Task: estimate the PBEsol result for neutral Te on the Se site in a sheet of Bi1 Sb1 Se1 Te2 (35-atom cell) (remark: doubtful).
Answer: electron affinity 3.64 eV

Q: What does MACE-MPA-0 (machine-learned potential) give for Sr4Sb4Bi3P (I4mm) (remark: doubtful: the cell and its end members may not have kept one structure)?
A: The energy of mixing from SrSbP and SrSbBi in the P4/nmm structure is 28.31 meV/atom.

Q: What does PBEsol give for Mn incorporated on the Cu sublattice (site 1 of 4) in tetragonal Cu9 Ni1 Pt2 (P4/mmm) (11.1% Mn)?
A: The density of states within about 0.4 eV of the Fermi level is 0.421 states/eV per atom, the spin polarisation near the Fermi level is 2.49 %, the net spin moment of the cell is 4.123 μB and the largest spin moment on one atom is 3.340 μB.

Q: What does PBE give for P incorporated on the Se sublattice (site 2 of 4) in hexagonal Se8 Ta1 W3 (P-6m2) (12.5% P) (remark: doubtful)?
A: The density of states within about 0.4 eV of the Fermi level is 0.381 states/eV per atom.